First-principles data

Conduction electrons in SnCdSbAs in I2₁2₁2₁ was studied in r2SCAN + spin-orbit coupling (remark: The undoped crystal's own electrons and holes change the coefficient by 10 μV/K or more up to 10¹⁸ per cm³ at 300 K, up to 10¹⁹ at 600 K and up to 10¹⁹ at 900 K, and the second set's often at heavier doping and lower temperature too. Those values hang on the gap, and on giving electrons and holes the same relaxation time. r2SCAN usually makes a gap too narrow. HSE06 gives these bands a gap of 0.01 eV), where its Seebeck coefficient at 900 K and a carrier concentration of 1e+18 cm⁻³ equals -87 μV/K, its Seebeck coefficient at 900 K and a carrier concentration of 1e+19 cm⁻³ equals -128 μV/K and its Seebeck coefficient at 900 K and a carrier concentration of 1e+20 cm⁻³ equals -138 μV/K. beta-InSe was studied in r2SCAN+rVV10, where its In c-axis RMS displacement at 298 K equals 0.141 Å, its root mean square atomic displacement (In, ⊥ c, 298 K) equals 0.116 Å, its Se c-axis RMS displacement at 298 K equals 0.135 Å and its root mean square atomic displacement (Se, ⊥ c, 298 K) equals 0.111 Å. Within HSE06 + spin-orbit coupling, conduction electrons in CH₄N₃Rb in Pnma is found to have a Seebeck coefficient at 600 K and a carrier concentration of 1e+18 cm⁻³ of -735 μV/K, a Seebeck coefficient at 600 K and a carrier concentration of 1e+19 cm⁻³ of -537 μV/K, a Seebeck coefficient at 600 K and a carrier concentration of 1e+20 cm⁻³ of -338 μV/K and a Seebeck coefficient at 600 K and a carrier concentration of 1e+21 cm⁻³ of -143 μV/K. LaSrON in Pmma (at 600 K) was studied in r2SCAN, where its median MFP of heat-carrying phonons equals 33 nm, its median group velocity of heat-carrying phonons equals 2.7 km s⁻¹ and its thermal-conductivity-weighted median phonon lifetime equals 11 ps. Within HSE06 + spin-orbit coupling, conduction electrons in ordered Hg₀.₁₂₅Cd₀.₈₇₅Te in F-43m is found to have a Seebeck coefficient at 900 K and a carrier concentration of 1e+18 cm⁻³ of -335 μV/K and a Seebeck coefficient at 900 K and a carrier concentration of 1e+19 cm⁻³ of -159 μV/K. Sr₃SbN in P6₃/mmc (at 300 K) was studied in r2SCAN+rVV10, where its median group velocity of heat-carrying phonons along the direction of highest thermal conductivity equals 2.8 km s⁻¹ and its κ-weighted median phonon lifetime for transport along the most conductive direction equals 3.6 ps. Within HSE06, PbAgEr in P-62m is found to have an intrinsic conductivity normalised by the relaxation time τ at 300 K of 46 ×10¹⁸ per Ω m s, an intrinsic conductivity normalised by the relaxation time τ at 600 K of 48 ×10¹⁸ per Ω m s and an intrinsic conductivity normalised by the relaxation time τ at 900 K of 51 ×10¹⁸ per Ω m s. SrMnOSe in P21/m (at 300 K) was studied in r2SCAN, where its median MFP of heat-carrying phonons equals 18 nm, its median group velocity of heat-carrying phonons equals 1.9 km s⁻¹ and its thermal-conductivity-weighted median phonon lifetime equals 8.2 ps. BaP₄Te₂ in Pnma (at 600 K) was studied in r2SCAN+rVV10, where its a-axis κ_ph within one 100 nm crystallite equals 0.46 W/mK, its b-axis lattice thermal conductivity of a single 100 nm grain equals 2.2 W/mK and its intragranular κ_lat along the c axis (grain size 100 nm) equals 0.41 W/mK. CuU3O10 in P-1 was studied in r2SCAN (remark: without LO-TO splitting), where its highest optical phonon frequency at Γ equals 833 cm-1. Within HSE06 + spin-orbit coupling, electrons in BaNb2O6 in Pmma is found to have a Seebeck coefficient at 600 K and a carrier concentration of 1e+18 cm⁻³ of -626 μV/K, a Seebeck coefficient at 600 K and a carrier concentration of 1e+19 cm⁻³ of -428 μV/K, a Seebeck coefficient at 600 K and a carrier concentration of 1e+20 cm⁻³ of -231 μV/K and a Seebeck coefficient at 600 K and a carrier concentration of 1e+21 cm⁻³ of -66 μV/K. Within PBEsol + spin-orbit coupling, half-Heusler NiMgSb is found to have a resistivity temperature coefficient α at 300 K of 0.37 % per K, an electrical resistivity at 77 K of 1.2 micro-ohm cm, a 300 K resistivity of a 8 nm line along the most conductive of the three axes of 19 micro-ohm cm, a current-weighted MFP at 300 K of 13 nm, a transport relaxation time τ_tr (Drude model, 300 K) of 17 fs and a κ_e (Wiedemann–Franz, 300 K) of 86 W/mK. Within r2SCAN, CaAl4S7 in Pmn21 is found to have a spontaneous polarization of 33.3 μC cm⁻², an upper-bound estimate of the polarization reversal barrier E_b of 76.1 meV atom⁻¹, a polar well depth ΔE per atom (upper bound) of 69.0 meV atom⁻¹, an upper limit on the intrinsic ferroelectric switching field E_sw of 62.5 MV/cm and a total-energy difference E(nonpolar reference) − E(polar) of 69.0 meV atom⁻¹. Os₄Sr₇O₁₉ in C2/m (at 300 K) was studied in r2SCAN, where its 50% thermal conductivity accumulation frequency at 100 nm grain size equals 57 cm-1 and its 90% thermal conductivity accumulation frequency at 100 nm grain size equals 214 cm-1. Within r2SCAN + spin-orbit coupling, electrons in MgAl2S4 in Pnma is found to have a peak τ-scaled power factor σS²/τ at 300 K of 7.2 ×10¹⁰ W/(m K² s), a peak τ-scaled power factor σS²/τ at 600 K of 18 ×10¹⁰ W/(m K² s) and a peak τ-scaled power factor σS²/τ at 900 K of 31 ×10¹⁰ W/(m K² s). Within r2SCAN, KHTeOF₄ in P2₁ (remark: signs depend on the cell's orientation) is found to have an electro-optic coefficient r52 of 0.17 pm/V and an electro-optic coefficient r63 of -0.14 pm/V.